Computed values

* (C4H4N2)(C2I2) (P-1, no. 2): r²SCAN+rVV10 ρ 2.81 g cm⁻³, E_compound − E_competing phases 530 meV atom⁻¹, cohesive energy (E_coh) 4.55 eV atom⁻¹
* K4Hf5O12 (P-3m1, no. 164): r2SCAN ρ 6.85 g cm⁻³, E_compound − E_competing phases -21 meV atom⁻¹, cohesive energy (E_coh) 6.54 eV atom⁻¹
* TcCd11As24 (C222): r²SCAN+rVV10 ρ 5.87 g cm⁻³, E_compound − E_competing phases 85 meV atom⁻¹, cohesive energy (E_coh) 2.69 eV atom⁻¹
* ErZr2Sn (Cmcm): r2SCAN ρ 8.19 g cm⁻³, E_compound − E_competing phases 163 meV atom⁻¹, DOS at EF 1.00 per eV per atom
* stannite-type Cu2CdSnTe4: r2SCAN ρ 5.96 g cm⁻³, E_compound − E_competing phases 10 meV atom⁻¹, cohesive energy (E_coh) 2.92 eV atom⁻¹; vs expt.: density = 6.127 g/cm³ (stannite, 300 K, X-ray)
* Lu6Ge4O17 (P2/c, no. 13): r2SCAN ρ 7.31 g cm⁻³, E_compound − E_competing phases 14 meV atom⁻¹, cohesive energy (E_coh) 6.34 eV atom⁻¹
* MnP-type CrP: PBEsol ρ 5.87 g cm⁻³, DOS at EF 0.72 per eV per atom; vs expt.: density = 5.5 g/cm³ (single crystal, 300 K, electrolytic crystals, specific gravity)
* Cd2SnAs4 (Pnma, no. 62): r2SCAN ρ 5.80 g cm⁻³, E_compound − E_competing phases 21 meV atom⁻¹, cohesive energy (E_coh) 2.57 eV atom⁻¹
* Ti3SiN (P4/mmm, no. 123): r2SCAN ρ 4.59 g cm⁻³, E_compound − E_competing phases 264 meV atom⁻¹, cohesive energy (E_coh) 5.73 eV atom⁻¹, DOS at EF 0.72 per eV per atom
* ScPd5Ge (P4/mmm, no. 123): r2SCAN ρ 9.67 g cm⁻³, E_compound − E_competing phases -35 meV atom⁻¹, cohesive energy (E_coh) 4.81 eV atom⁻¹, DOS at EF 0.17 per eV per atom
* La3Pd4Al7 (C2/m): r²SCAN+rVV10 ρ 6.23 g cm⁻³, E_compound − E_competing phases 49 meV atom⁻¹, cohesive energy (E_coh) 4.82 eV atom⁻¹, DOS at EF 0.44 per eV per atom
* ScTa2S4 (Imm2, no. 44): r2SCAN ρ 6.91 g cm⁻³, E_compound − E_competing phases 101 meV atom⁻¹, cohesive energy (E_coh) 6.01 eV atom⁻¹
* Ga2GeTe (I-42d): r2SCAN ρ 5.32 g cm⁻³, E_compound − E_competing phases -19 meV atom⁻¹, cohesive energy (E_coh) 3.20 eV atom⁻¹
* HfPt8 (I4/mmm, no. 139): r2SCAN ρ 20.52 g cm⁻³, E_compound − E_competing phases -33 meV atom⁻¹, cohesive energy (E_coh) 6.32 eV atom⁻¹, DOS at EF 0.93 per eV per atom
* MgHg2 (I4/mmm, no. 139): PBEsol ρ 11.16 g cm⁻³, E_compound − E_competing phases -16 meV atom⁻¹, DOS at EF 0.25 per eV per atom
* GeIrSe (P2_1/c, no. 14): r²SCAN+rVV10 ρ 10.65 g cm⁻³, E_compound − E_competing phases 65 meV atom⁻¹, cohesive energy (E_coh) 5.20 eV atom⁻¹